BeGa2Te4 (I-4, no. 82) was studied in r2SCAN+rVV10, where its ΔHf equals -0.41 eV atom⁻¹. Rb2AuICl6 (Cmmm) was studied in r2SCAN+rVV10, where its ΔHf equals -1.16 eV atom⁻¹. Nb2CuC MAX phase was studied in PBEsol, where its ΔHf equals -0.24 eV atom⁻¹. RbLaSe2 (R-3m, no. 166) was studied in r2SCAN+rVV10, where its ΔHf equals -2.09 eV atom⁻¹. YB7O12 (P-3) was studied in r2SCAN, where its ΔHf equals -2.68 eV atom⁻¹. Within r2SCAN, RbSb3O4Cl2 (Amm2, no. 38) is found to have a ΔHf of -1.48 eV atom⁻¹. PbIn2S4 (Fd-3m, no. 227) was studied in r2SCAN+rVV10, where its ΔHf equals -0.66 eV atom⁻¹. Hg2SnF6 (P-1, no. 2) was studied in rev-vdW-DF2, where its ΔHf equals -1.98 eV atom⁻¹. Within HSE06, CsAuS (Cmcm, no. 63) is found to have a ΔHf of -0.86 eV atom⁻¹. Within r2SCAN+rVV10, Rb2MoSe4 (P21/m) is found to have a ΔHf of -0.97 eV atom⁻¹. Within PBE, Pa2Ga (I4/mcm) is found to have a ΔHf of -0.17 eV atom⁻¹. Within r2SCAN, Mg2TiSiO6 (R3, no. 146) is found to have a ΔHf of -3.07 eV atom⁻¹. Rb2NiCl6 (Fm-3m, no. 225) was studied in r2SCAN+rVV10, where its ΔHf equals -1.50 eV atom⁻¹. Within HSE06, Li5AgAs2 (P-4m2, no. 115) is found to have a ΔHf of -0.66 eV atom⁻¹. Ba3GeO (P6_3/m, no. 176) was studied in HSE06, where its ΔHf equals -1.35 eV atom⁻¹. Within r2SCAN, Na5(CN2)2(N3) (I4/mmm, no. 139) is found to have a ΔHf of -0.45 eV atom⁻¹. Within r2SCAN, ScZr3Ni2 (Cmmm, no. 65) is found to have a ΔHf of -0.29 eV atom⁻¹. Within r2SCAN, GaAlV2O8 (Cm) is found to have a ΔHf of -2.57 eV atom⁻¹. ReSi2N4 (R3m) was studied in r2SCAN, where its ΔHf equals -0.73 eV atom⁻¹. Within r2SCAN+rVV10, LiWO3(OH)·H2O (Pc) is found to have a ΔHf of -1.76 eV atom⁻¹. Tl3SbS4 (I-43m) was studied in r2SCAN+rVV10, where its ΔHf equals -0.36 eV atom⁻¹. Within r2SCAN+rVV10, PbBiTe (P3m1, no. 156) is found to have a ΔHf of -0.01 eV atom⁻¹. Pt2InAl (I4/mcm) was studied in PBE, where its ΔHf equals -0.59 eV atom⁻¹. Within r2SCAN+rVV10, strontium dialuminate (C2/c, no. 15) is found to have a ΔHf of -3.35 eV atom⁻¹. In2Sn17 (R3, no. 146) was studied in r2SCAN+rVV10, where its ΔHf equals 0.03 eV atom⁻¹. Na2AgPb (F-43m, no. 216) was studied in PBEsol, where its ΔHf equals -0.09 eV atom⁻¹. Within r2SCAN+rVV10, Lu4Ni2C4N (Pmm2) is found to have a ΔHf of -0.78 eV atom⁻¹. Within PBEsol, Tl2Ba2CuO6 (I4/mmm) is found to have a ΔHf of -1.48 eV atom⁻¹. LaBi3S6 (Pmn2_1, no. 31) was studied in r2SCAN+rVV10, where its ΔHf equals -0.96 eV atom⁻¹. HfSiAs (P4/nmm, no. 129) was studied in r2SCAN, where its ΔHf equals -0.75 eV atom⁻¹. ZnAl (P4/nmm, no. 129) was studied in r2SCAN, where its ΔHf equals 0.02 eV atom⁻¹. Within r2SCAN, Zn6SnO8 (Fm-3m, no. 225) is found to have a ΔHf of -1.54 eV atom⁻¹.